DFT-r2SCAN predicts that the (001) SnCuAg surface [No. 139] (18.9 Å thick film) has a surface energy of 0.5 J/m^2.
WC gives the (11-20) AlScN2 surface [No. 156] (10.0 Å thick film) an electron affinity χ of 2.1 eV.
DFT-r2SCAN gives neutral antisite titanium on the molybdenum sublattice (site 1 of 3) in Mo7TiN8 [No. 156] (32 atoms per supercell) a mean density of states in a window of roughly ±0.4 eV centred on EF of 0.431 states/eV per atom.
DFT-r2SCAN predicts that a zirconium dopant on a hafnium site in monoclinic hafnium oxide [No. 14] (site fraction 1/8) has a lattice parameter a of 5.101 Å, a lattice parameter b of 5.167 Å, a unit-cell edge length c of 5.277 Å, an average distance from the dopant site to its 7 nearest neighbors of 2.156 Å and a relative change in volume per atom of 0.479 %.
DFT-PBEsol predicts that the (110) AlCdCuMn surface [No. 99] (4.0 Å thick film) has a surface energy of 1.4 J/m^2.
DFT-r2SCAN gives thorite (thorium silicate) a mean electronic dielectric constant ε∞ of 3.506, an isotropically averaged refractive index n(λ → ∞) of 1.873 and a birefringence (ne − no) of 0.058. Measurements on ThSiO4 (I41/amd) find a refractive index of 1.8 (tetragonal, single value listed).
DFT-PBE predicts that the (11-20) Si2GeSn surface [No. 156] (film thickness: 6.2 Å, termination: H) has an ionization potential (IP) of 5.1 eV.
optB88-vdW predicts that Ga2In4TeSe5 [No. 8] has an E_form of -0.5 eV per atom.
SevenNet-0 (machine-learned potential) predicts that the (001) β-iron monoboride surface (4.0 Å thick film) has a surface energy of 2.6 J/m^2.
DFT (LDA) gives the (110) surface of WGeSi [I4mm] (4.6 Å film) (remark: doubtful: it includes the strain energy of another functional's geometry) a surface energy of 2.2 J/m^2.
DFT-PBE predicts that a neutral hydrogen interstitial defect in Al2PAs [No. 160] (28-atom supercell, elemental reference states) (remark: doubtful: it includes the strain energy of another functional's geometry) has a formation energy of 2.0 eV.
rVV10 predicts that a freestanding sheet of PtPdTe4O10 [No. 2] (2-layer) has an ionization potential (IP) of 4.5 eV.